Computed values

compound	symmetry	theory	result
YPt5Si	P4/mmm	r2SCAN	ρ 15.74 g/cm^3; energy relative to the most stable decomposition products -24 meV atom⁻¹; cohesive energy per atom 6.29 eV atom⁻¹; DOS(E<sub>F</sub>) 0.22 per eV per atom
ErNiAl<sub>4</sub>	Cmcm, #63	r2SCAN	atomic volume 17 Å³ per atom
YMn2O5	Pbam	r2SCAN	ΔH<sub>f</sub> -2.7 eV atom⁻¹
Bi<sub>2</sub>Ge<sub>2</sub>S<sub>5</sub>	P-3m1, #164	HSE06+D3	net magnetic moment μ 0.0 μB/atom